Simulation summary

compound & space group & theory & remark & formation energy [eV/atom] \\
\hline
Ti3CN2 & Immm, no. 71 & BEEF-vdW & - & -1.43 \\
CuSiAsO & R3m, no. 160 & r2SCAN & - & -0.69 \\
In4AlNSb4 & R3m, no. 160 & HSE06 & - & 0.14 \\
VSi2C3 & P3m1, no. 156 & r2SCAN & - & -0.14 \\
Ti6Mo2CuNi3 & I4mm, no. 107 & LDA & doubtful: it includes the strain energy of another functional's geometry & -0.24 \\
MgPd5P & P4/mmm, no. 123 & PBEsol & - & -0.62 \\
InGaBAs3 & Imm2, no. 44 & HSE06 & doubtful: it includes the strain energy of another functional's geometry & -0.07 \\
Ru3PdAl4 & Pmmm, no. 47 & PET-MAD-S 1.6 (machine-learned potential) & - & -0.84 \\